[r2SCAN+rVV10] AuGaTeS [Cc], (010) surface: ionization energy = 5.91 eV
[Boltzmann equation in r2SCAN+rVV10, with Zn's mass set to 24.3] Mg2ZnTe3 [Cc, No. 9], temperature: 300, mass of: Zn, mass: 24.3: four-phonon contribution to the total scattering rate of heat-carrying phonons at 300 K with one element's mass modified (BTE, r2SCAN) = 17.0 %, phonon MFP at 50% κ_L accumulation at 300 K from the r2SCAN BTE with the atomic mass of one element modified = 153.5 nm, κ_ph,a (300 K, r2SCAN BTE, modified mass for one atomic species) = 11.12 W m⁻¹ K⁻¹, r2SCAN lattice thermal conductivity κ_lat in the b direction at 300 K from the Boltzmann transport equation with one element's mass altered = 9.64 W m⁻¹ K⁻¹, κ_L along c at 300 K (r2SCAN BTE, mass of one atomic species changed) = 11.08 W m⁻¹ K⁻¹